First-principles data

Mo₂YLiO₈ (P1̄) by GW (G₀W₀@r²SCAN) -> calculated least direct gap 5.53 eV, quasiparticle weight at valence top 0.75, quasiparticle weight at conduction bottom 0.78, calculated band gap with spin-orbit coupling 5.48 eV, calculated least direct gap with spin-orbit coupling 5.53 eV
LiCeOSe (P4/nmm) by HSE -> calculated least direct gap 2.94 eV